Calculated properties

Task: estimate the transition-state theory on r2SCAN+rVV10 (no better than guessing on published processes) result for the initial uptake of MoO2Cl2 after the inhibitor trichloro(propyl)silane (100 Pa; a full layer wherever it stays) on pristine Mo(110) compared with an amorphous Si3N4 surface carrying 4.3 NH2 and 4.3 NH groups per nm² (precursor at 10 Pa) (remark: this method missed its lab check on sticking probabilities; first steps on ideal surfaces, not a film's selectivity; one patch of a glass that a learned potential made; the limits are for a further step that takes 1 s or no time; the slab has a lower form; this approach missed its lab check on selectivity; uptake on Mo(110) may be too high; uptake on Si3N4 is rough).
Answer: lower limit of the common logarithm of the Mo(110)-to-Si3N4 uptake-rate ratio at 250 °C 5.7, lower limit of the common logarithm of the Mo(110)-to-Si3N4 uptake-rate ratio at 400 °C 1.3, maximum log10 ratio of uptake rates, Mo(110) over Si3N4, at 250 °C (upper bound) 9.0 and maximum log10 ratio of uptake rates, Mo(110) over Si3N4, at 400 °C (upper bound) 8.0